First-principles data

We ran HISS on the Al-on-Si substitutional center near the interface of SiO2 with the polar basal planes of 4H-SiC (3.2 Å into the 4H-SiC from interface 1, the Si face, (0001), of 4H-SiC against SiO2, at a site bonded to 4 C) (remark: one site in one model; shallow levels aren't counted; a charge may be bound only by the small cell) and found that its stable charge state at the VBM of 4H-SiC is 0.00 e and its lowest-formation-energy charge state at the 4H-SiC conduction band minimum is -1 e.